DFT results

ωB97M-V/SMD//B3LYP-D4 with no outer waters predicts that aqueous [MoO2(C6H5O2)(OH)(H2O)] (distorted octahedral, singlet, ligand bound by 1 phenolic O and 1 phenolic OH, protonated at coordinated phenolic O; ligand, in any protonation state: catecholate) has a Wiberg bond order from Mo to the ligand's phenolic O of 0.63, a Wiberg bond order from Mo to the ligand's phenolic OH of 0.16, a Mo–oxo Wiberg bond index of 1.73, a Mo-OH bond order (Wiberg) of 0.77 and a Mo–O(H2O) WBI of 0.17.